r2SCAN run on H interstitial in amorphous In-Ga-Zn-O (In:Ga:Zn = 2:2:1), 168-atom sample no. 8 (remark: a learned potential made the glass; the activation energy is too high, to judge by measurements) finished: activation energy for long-range migration out of the deepest trap site, charge +1 = 1.05 eV